[r2SCAN meta-GGA] Mg3Au8 (C2/m) (remark: metallic, and in good metals electrons carry most of the heat): Pugh's ratio B/G = 3.57, vl = 3.43 km s⁻¹, transverse sound velocity = 1.55 km s⁻¹, mean sound velocity vm = 1.75 km s⁻¹, Debye characteristic temperature = 201 K, minimum lattice thermal conductivity κ_min = 0.54 W/m·K
[r2SCAN meta-GGA] Hg6Si2O7 (C2/m, no. 12): Pugh's ratio B/G = 2.84, vl = 3.36 km s⁻¹, transverse sound velocity = 1.65 km s⁻¹, mean sound velocity vm = 1.85 km s⁻¹, Debye characteristic temperature = 214 K, minimum lattice thermal conductivity κ_min = 0.56 W/m·K
[r2SCAN+rVV10] Ba2ScMg2Bi4 (C2/m) (remark: metallic, and in good metals electrons carry most of the heat): Pugh's ratio B/G = 1.81, vl = 3.11 km s⁻¹, transverse sound velocity = 1.76 km s⁻¹, mean sound velocity vm = 1.95 km s⁻¹, Debye characteristic temperature = 182 K, minimum lattice thermal conductivity κ_min = 0.36 W/m·K
[r2SCAN meta-GGA] In5Mn (I4/mcm, no. 140) (remark: metallic, and in good metals electrons carry most of the heat): Pugh's ratio B/G = 2.93, vl = 3.06 km s⁻¹, transverse sound velocity = 1.48 km s⁻¹, mean sound velocity vm = 1.67 km s⁻¹, Debye characteristic temperature = 172 K, minimum lattice thermal conductivity κ_min = 0.40 W/m·K
[r2SCAN+rVV10] GeSb2Se4 (R-3m): Pugh's ratio B/G = 1.54, vl = 3.58 km s⁻¹, transverse sound velocity = 2.11 km s⁻¹, mean sound velocity vm = 2.34 km s⁻¹, Debye characteristic temperature = 236 K, minimum lattice thermal conductivity κ_min = 0.50 W/m·K
[r2SCAN meta-GGA] ZnPdY2 (Fm-3m, no. 225) (remark: metallic, and in good metals electrons carry most of the heat): Pugh's ratio B/G = 2.49, vl = 4.33 km s⁻¹, transverse sound velocity = 2.21 km s⁻¹, mean sound velocity vm = 2.48 km s⁻¹, Debye characteristic temperature = 263 K, minimum lattice thermal conductivity κ_min = 0.62 W/m·K
[r2SCAN meta-GGA] Al3AuFe2 (P4/mmm, no. 123) (remark: metallic, and in good metals electrons carry most of the heat): Pugh's ratio B/G = 1.78, vl = 5.25 km s⁻¹, transverse sound velocity = 2.98 km s⁻¹, mean sound velocity vm = 3.31 km s⁻¹, Debye characteristic temperature = 416 K, minimum lattice thermal conductivity κ_min = 1.1 W/m·K
[r2SCAN+rVV10] PdS2O8 (C2/m, no. 12): Pugh's ratio B/G = 1.88, vl = 3.29 km s⁻¹, transverse sound velocity = 1.84 km s⁻¹, mean sound velocity vm = 2.04 km s⁻¹, Debye characteristic temperature = 260 K, minimum lattice thermal conductivity κ_min = 0.71 W/m·K
[r2SCAN meta-GGA] AlGa2Ir2FeTi3 (Amm2, no. 38) (remark: metallic, and in good metals electrons carry most of the heat): Pugh's ratio B/G = 2.06, vl = 5.56 km s⁻¹, transverse sound velocity = 3.02 km s⁻¹, mean sound velocity vm = 3.37 km s⁻¹, Debye characteristic temperature = 409 K, minimum lattice thermal conductivity κ_min = 1.1 W/m·K
[r2SCAN+rVV10] GaBa5I5 (C2/m, no. 12) (remark: metallic, and in good metals electrons carry most of the heat): Pugh's ratio B/G = 1.69, vl = 2.33 km s⁻¹, transverse sound velocity = 1.34 km s⁻¹, mean sound velocity vm = 1.49 km s⁻¹, Debye characteristic temperature = 123 K, minimum lattice thermal conductivity κ_min = 0.21 W/m·K
[r2SCAN meta-GGA] Zr4AuC2Sb (P-6m2) (remark: metallic, and in good metals electrons carry most of the heat): Pugh's ratio B/G = 2.96, vl = 5.04 km s⁻¹, transverse sound velocity = 2.43 km s⁻¹, mean sound velocity vm = 2.74 km s⁻¹, Debye characteristic temperature = 314 K, minimum lattice thermal conductivity κ_min = 0.82 W/m·K
[r2SCAN meta-GGA] LaMg7Ag5 (Imm2) (remark: metallic, and in good metals electrons carry most of the heat): Pugh's ratio B/G = 2.61, vl = 4.16 km s⁻¹, transverse sound velocity = 2.09 km s⁻¹, mean sound velocity vm = 2.35 km s⁻¹, Debye characteristic temperature = 254 K, minimum lattice thermal conductivity κ_min = 0.61 W/m·K
[r2SCAN meta-GGA] Sn2RuSr (P21/m, no. 11) (remark: metallic, and in good metals electrons carry most of the heat): Pugh's ratio B/G = 2.69, vl = 3.96 km s⁻¹, transverse sound velocity = 1.98 km s⁻¹, mean sound velocity vm = 2.22 km s⁻¹, Debye characteristic temperature = 223 K, minimum lattice thermal conductivity κ_min = 0.50 W/m·K
[r2SCAN meta-GGA] La2NiZn3Ga4 (P-4m2) (remark: metallic, and in good metals electrons carry most of the heat): Pugh's ratio B/G = 1.98, vl = 4.49 km s⁻¹, transverse sound velocity = 2.47 km s⁻¹, mean sound velocity vm = 2.75 km s⁻¹, Debye characteristic temperature = 307 K, minimum lattice thermal conductivity κ_min = 0.74 W/m·K
[r2SCAN meta-GGA] Rh6CrMg (P4/mmm, no. 123) (remark: metallic, and in good metals electrons carry most of the heat): Pugh's ratio B/G = 2.01, vl = 5.86 km s⁻¹, transverse sound velocity = 3.21 km s⁻¹, mean sound velocity vm = 3.58 km s⁻¹, Debye characteristic temperature = 444 K, minimum lattice thermal conductivity κ_min = 1.2 W/m·K
[r2SCAN meta-GGA] Sn2(PO4)Cl (Ama2): Pugh's ratio B/G = 1.69, vl = 3.79 km s⁻¹, transverse sound velocity = 2.18 km s⁻¹, mean sound velocity vm = 2.42 km s⁻¹, Debye characteristic temperature = 276 K, minimum lattice thermal conductivity κ_min = 0.66 W/m·K
[r2SCAN+rVV10] zero-dimensional perovskite SnCs4Br6: Pugh's ratio B/G = 1.81, vl = 2.48 km s⁻¹, transverse sound velocity = 1.40 km s⁻¹, mean sound velocity vm = 1.55 km s⁻¹, Debye characteristic temperature = 134 K, minimum lattice thermal conductivity κ_min = 0.24 W/m·K
[r2SCAN meta-GGA] In4RuMg (I4/mcm, no. 140) (remark: metallic, and in good metals electrons carry most of the heat): Pugh's ratio B/G = 4.72, vl = 3.52 km s⁻¹, transverse sound velocity = 1.43 km s⁻¹, mean sound velocity vm = 1.62 km s⁻¹, Debye characteristic temperature = 173 K, minimum lattice thermal conductivity κ_min = 0.46 W/m·K
[r2SCAN meta-GGA] CrVNb (Imma, no. 74) (remark: metallic, and in good metals electrons carry most of the heat): Pugh's ratio B/G = 2.43, vl = 6.43 km s⁻¹, transverse sound velocity = 3.32 km s⁻¹, mean sound velocity vm = 3.71 km s⁻¹, Debye characteristic temperature = 454 K, minimum lattice thermal conductivity κ_min = 1.2 W/m·K
[r2SCAN meta-GGA] Pd5CaGe2 (Immm, no. 71) (remark: metallic, and in good metals electrons carry most of the heat): Pugh's ratio B/G = 2.80, vl = 4.57 km s⁻¹, transverse sound velocity = 2.25 km s⁻¹, mean sound velocity vm = 2.53 km s⁻¹, Debye characteristic temperature = 291 K, minimum lattice thermal conductivity κ_min = 0.76 W/m·K
[r2SCAN+U] MnNb2O6 (Pbcn): Pugh's ratio B/G = 2.28, vl = 6.65 km s⁻¹, transverse sound velocity = 3.50 km s⁻¹, mean sound velocity vm = 3.91 km s⁻¹, Debye characteristic temperature = 512 K, minimum lattice thermal conductivity κ_min = 1.5 W/m·K
[r2SCAN+rVV10] C26H24N2O6 (P-1, no. 2): Pugh's ratio B/G = 3.46, vl = 3.62 km s⁻¹, transverse sound velocity = 1.65 km s⁻¹, mean sound velocity vm = 1.86 km s⁻¹, Debye characteristic temperature = 267 K, minimum lattice thermal conductivity κ_min = 0.89 W/m·K
[r2SCAN+rVV10] SnBaAs (P4/nmm, no. 129) (remark: metallic, and in good metals electrons carry most of the heat): Pugh's ratio B/G = 3.24, vl = 3.09 km s⁻¹, transverse sound velocity = 1.44 km s⁻¹, mean sound velocity vm = 1.63 km s⁻¹, Debye characteristic temperature = 150 K, minimum lattice thermal conductivity κ_min = 0.32 W/m·K
[r2SCAN+rVV10] CdSnSbAs (R3m) (remark: metallic, and in good metals electrons carry most of the heat): Pugh's ratio B/G = 2.47, vl = 3.56 km s⁻¹, transverse sound velocity = 1.83 km s⁻¹, mean sound velocity vm = 2.04 km s⁻¹, Debye characteristic temperature = 194 K, minimum lattice thermal conductivity κ_min = 0.41 W/m·K
[r2SCAN meta-GGA] NiVSrAs2 (I-4m2, no. 119) (remark: metallic, and in good metals electrons carry most of the heat): Pugh's ratio B/G = 2.19, vl = 4.41 km s⁻¹, transverse sound velocity = 2.35 km s⁻¹, mean sound velocity vm = 2.62 km s⁻¹, Debye characteristic temperature = 289 K, minimum lattice thermal conductivity κ_min = 0.69 W/m·K
[r2SCAN meta-GGA] CaBiF6 (R-3): Pugh's ratio B/G = 0.69, vl = 2.15 km s⁻¹, transverse sound velocity = 1.51 km s⁻¹, mean sound velocity vm = 1.64 km s⁻¹, Debye characteristic temperature = 188 K, minimum lattice thermal conductivity κ_min = 0.42 W/m·K
[r2SCAN+rVV10] C10H22N4O10 (C2, no. 5): Pugh's ratio B/G = 4.13, vl = 5.15 km s⁻¹, transverse sound velocity = 2.20 km s⁻¹, mean sound velocity vm = 2.49 km s⁻¹, Debye characteristic temperature = 364 K, minimum lattice thermal conductivity κ_min = 1.3 W/m·K
[r2SCAN meta-GGA] Ni12GdB6 (R-3m, no. 166) (remark: metallic, and in good metals electrons carry most of the heat): Pugh's ratio B/G = 1.99, vl = 6.58 km s⁻¹, transverse sound velocity = 3.61 km s⁻¹, mean sound velocity vm = 4.02 km s⁻¹, Debye characteristic temperature = 558 K, minimum lattice thermal conductivity κ_min = 1.7 W/m·K
[r2SCAN+rVV10] C7H7NO3 (P-1, no. 2): Pugh's ratio B/G = 2.30, vl = 4.16 km s⁻¹, transverse sound velocity = 2.18 km s⁻¹, mean sound velocity vm = 2.44 km s⁻¹, Debye characteristic temperature = 353 K, minimum lattice thermal conductivity κ_min = 1.1 W/m·K
[r2SCAN meta-GGA] Ag2PdF5 (C2/c): Pugh's ratio B/G = 4.08, vl = 3.63 km s⁻¹, transverse sound velocity = 1.56 km s⁻¹, mean sound velocity vm = 1.76 km s⁻¹, Debye characteristic temperature = 216 K, minimum lattice thermal conductivity κ_min = 0.64 W/m·K
[r2SCAN meta-GGA] Mg6Sc5Y (Immm, no. 71) (remark: metallic, and in good metals electrons carry most of the heat): Pugh's ratio B/G = 1.59, vl = 5.90 km s⁻¹, transverse sound velocity = 3.45 km s⁻¹, mean sound velocity vm = 3.83 km s⁻¹, Debye characteristic temperature = 395 K, minimum lattice thermal conductivity κ_min = 0.86 W/m·K
[r2SCAN meta-GGA] titanium monotelluride (I41md, no. 109) (remark: metallic, and in good metals electrons carry most of the heat): Pugh's ratio B/G = 1.62, vl = 5.05 km s⁻¹, transverse sound velocity = 2.94 km s⁻¹, mean sound velocity vm = 3.26 km s⁻¹, Debye characteristic temperature = 351 K, minimum lattice thermal conductivity κ_min = 0.79 W/m·K